Calculations on the neutral C_Si defect (next to 4 C) in CSi2 (P3m1, trigonal) (cell size N_atoms = 24) with GFN1-xTB (tight binding) yield a density of electronic states g(E) within roughly 0.4 eV on either side of the Fermi level of 0.175 states/eV per atom. With DFT (PBE), we obtain for the W_Ta defect in CrTaO4 (Cmmm, orthorhombic) (1 in every 4 substituted) a density of electronic states g(E) within roughly 0.4 eV on either side of the Fermi level of 0.153 states/eV per atom, a spin polarization P close to the Fermi level of 43.35 %, a total magnetization of the cell of 12.39 μB and a largest atomic spin magnetic moment of 2.947 μB. With optB86b-vdW, we obtain for the Al_Si defect (site 9 of 9) in CSi3 (Pm, monoclinic) (1 in every 18 substituted) a density of electronic states g(E) within roughly 0.4 eV on either side of the Fermi level of 0.119 states/eV per atom. With r2SCAN meta-GGA, we obtain for the Bi_Zn defect in Li3Zn (Fm-3m, cubic) (1 in every 8 substituted) a density of electronic states g(E) within roughly 0.4 eV on either side of the Fermi level of 0.371 states/eV per atom.